Calculated properties

GGA-PBEsol gives the (010) surface of HgN2 (C2/m) (8.7 Å film) an electron affinity (EA) of 3.19 eV.
GGA-PBEsol gives Sn substituting for Zr in a sheet of ZrPtSSe3 (1 in 6) (remark: doubtful) an electron affinity (EA) of 4.75 eV.
TASK predicts that a sheet of Hf2Sn3S9Se (Cm) (1 layer) has an electron affinity (EA) of 4.96 eV.
rev-vdW-DF2 gives a nanosheet of ZrSeHI (R3m, no. 160) (2 layers) (remark: doubtful) an electron affinity (EA) of 2.89 eV.
GGA-PBEsol predicts that the Na2PdSe2(100) surface (Cmc21, no. 36) (7.4 Å film) has an electron affinity (EA) of 3.38 eV.
r²SCAN+rVV10 gives the RbFeO6I(11-20) surface (P312, no. 149) (5.0 Å film) an electron affinity (EA) of 5.60 eV.
r²SCAN gives S substituting for Br (next to 1 Ca and 2 Pb) in a sheet of Ca2PbBr6 (1 in 18) an electron affinity (EA) of 6.65 eV.
r²SCAN predicts that the Li2RaSiS4(100) surface (I-42m, no. 121) (9.9 Å film) has an electron affinity (EA) of 3.01 eV.
N12 gives the (100) surface of GaB2P3 (Imm2) (8.4 Å film) an electron affinity (EA) of 4.49 eV.
GGA-PBEsol predicts that the lanthanum niobate(010) surface (P2/c, no. 13) (11.3 Å film) has an electron affinity (EA) of 3.39 eV.
GGA-PBEsol gives the Ge3Si6C(11-20) surface (R3m, no. 160) (3.7 Å film) an electron affinity (EA) of 4.53 eV.
optB88-vdW gives a neutral O vacancy in a sheet of CaO4Cl2 (28-atom cell) (remark: doubtful) an electron affinity (EA) of 2.67 eV.
HSE gives the FrAuI2Cl(100) surface (I4/mmm, no. 139) (8.1 Å film) an electron affinity (EA) of 4.54 eV.
rVV10 predicts that a nanosheet of Sb2SSeTe (C2/m, no. 12) (2 layers) has an electron affinity (EA) of 4.94 eV.
DFT-LDA gives a nanosheet of CoSI (C2/m, no. 12) (2 layers) an electron affinity (EA) of 4.86 eV.
r²SCAN predicts that the Pb4SnS5(100) surface (I4/m, no. 87) (9.3 Å film) (remark: doubtful: the cells may differ in a second way, such as a distortion that only some of them made, so their differences needn't come from the stated change) has an electron affinity (EA) of 3.33 eV.
HSE06+D3(BJ) predicts that a nanosheet of Cu2TiTe3 (P21/m, no. 11) (2 layers) (remark: doubtful) has an electron affinity (EA) of 4.28 eV.
HSE gives the Sn3Ge4(001) surface (C2/m, no. 12) (12.8 Å film, hydrogen-capped) an electron affinity (EA) of 3.74 eV.
vdW-DF3-opt2 gives the (10-10) surface of PbAl2ZrO6 (P-3m1) (6.0 Å film) an electron affinity (EA) of 3.41 eV.
r²SCAN predicts that the barium orthogermanate(001) surface (I4/mmm, no. 139) (19.4 Å film) has an electron affinity (EA) of 0.52 eV.
r²SCAN gives the lithium cadmium borate(001) surface (P-1, no. 2) (11.0 Å film) an electron affinity (EA) of 2.98 eV.
revTPSS gives the Pb4SnSSe4(010) surface (C2/m, no. 12) (4.3 Å film) an electron affinity (EA) of 3.13 eV.
v2-sregTM gives the Cs2TeCl4Br2(100) surface (I4/mmm, no. 139) (15.1 Å film) an electron affinity (EA) of 3.75 eV.
HSE predicts that the chalcopyrite Ga0.5Al0.5As(110) surface (I-42d, no. 122) (18.0 Å film) has an electron affinity (EA) of 4.02 eV.
BEEF-vdW gives the (010) surface of Mg2Cd3Se2Te3 (Cm) (8.9 Å film) an electron affinity (EA) of 4.00 eV.
r²SCAN gives the K2NaRhF6(110) surface (Fm-3m, no. 225) (8.9 Å film) an electron affinity (EA) of 3.44 eV.
SCAN+rVV10 gives the InGaAl3Sb5(11-20) surface (R3m, no. 160) (4.4 Å film) an electron affinity (EA) of 3.71 eV.
r²SCAN predicts that the cadmium metastannate(010) surface (P21/m, no. 11) (8.1 Å film) has an electron affinity (EA) of 4.83 eV.
MGGAC gives the (11-20) surface of BaCaS2 (P63/mmc) (10.4 Å film) an electron affinity (EA) of 1.38 eV.
HSE12s predicts that the double perovskite lanthanum zinc titanate(010) surface (5.6 Å film) has an electron affinity (EA) of 1.66 eV.
r²SCAN gives a nanosheet of MnTeMoO6 (P21212, no. 18) (1 layer) (remark: not the ground state) an electron affinity (EA) of 4.77 eV.
r²SCAN predicts that the Ba2Au2Sn(100) surface (Immm, no. 71) (4.8 Å film) has an electron affinity (EA) of 2.41 eV.